Li4Pr3Ge4 in Immm, orthorhombic was studied in r2SCAN, where its σ_abs/V for a small spherical nanoparticle in water at λ = 400–700 nm equals 14 μm²/μm³ and its σ_abs/V for a small spherical nanoparticle in water at λ = 700–1350 nm equals 5.8 μm²/μm³.
Within r2SCAN, Ca2Cu7Zn3 in P2/m, monoclinic is found to have a σ_abs/V for a small spherical nanoparticle in water at λ = 400–700 nm of 31 μm²/μm³ and a σ_abs/V for a small spherical nanoparticle in water at λ = 700–1350 nm of 2.0 μm²/μm³.
Y4GaTe3 in Cmmm, orthorhombic was studied in r²SCAN+rVV10, where its σ_abs/V for a small spherical nanoparticle in water at λ = 400–700 nm equals 17 μm²/μm³ and its σ_abs/V for a small spherical nanoparticle in water at λ = 700–1350 nm equals 10 μm²/μm³.
BaIrAl in Pnma, orthorhombic was studied in r2SCAN, where its σ_abs/V for a small spherical nanoparticle in water at λ = 400–700 nm equals 20 μm²/μm³ and its σ_abs/V for a small spherical nanoparticle in water at λ = 700–1350 nm equals 6.5 μm²/μm³.
Ti2IrPdCu2Ga2 in P-4m2 was studied in r2SCAN, where its σ_abs/V for a small spherical nanoparticle in water at λ = 400–700 nm equals 12 μm²/μm³ and its σ_abs/V for a small spherical nanoparticle in water at λ = 700–1350 nm equals 3.8 μm²/μm³.
Within r2SCAN, Ti4InC2Te in P-6m2, hexagonal is found to have a σ_abs/V for a small spherical nanoparticle in water at λ = 400–700 nm of 15 μm²/μm³ and a σ_abs/V for a small spherical nanoparticle in water at λ = 700–1350 nm of 5.7 μm²/μm³.
Within r2SCAN, Y4CuIn in P2_1/m, monoclinic is found to have a σ_abs/V for a small spherical nanoparticle in water at λ = 400–700 nm of 22 μm²/μm³ and a σ_abs/V for a small spherical nanoparticle in water at λ = 700–1350 nm of 5.9 μm²/μm³.
Within r2SCAN, MnNiCu2 in I4/mmm, tetragonal is found to have a σ_abs/V for a small spherical nanoparticle in water at λ = 400–700 nm of 14 μm²/μm³ and a σ_abs/V for a small spherical nanoparticle in water at λ = 700–1350 nm of 6.6 μm²/μm³.